Calculated properties

GGA-PBEsol run on Li-Hg-Sn compound Li2HgSn (F-43m) finished: volume = 18.9 Å³/atom
SevenNet-l3i5 (machine-learned potential) run on Pd5NiGe3 (palladium nickel germanide) (Amm2), (001) biaxial strain, ε = -1.6% finished: energy relative to the unstrained cell = 2.983 meV/atom, mean in-plane stress, positive in tension = -1.993 GPa
GGA-PBE run on SiSn (P6_3mc) finished: shear modulus (Hill average) = 37.31 GPa, Young's modulus (Hill average) = 91.49 GPa, elastic constant C11 = 111.4 GPa, elastic constant C12 = 32.83 GPa, elastic constant C13 = 21.40 GPa, elastic constant C33 = 127.1 GPa
GGA-PBE run on fluorite-type PtSn2 finished: lowest optical phonon at the zone centre (negative if imaginary) = 120.2 cm⁻¹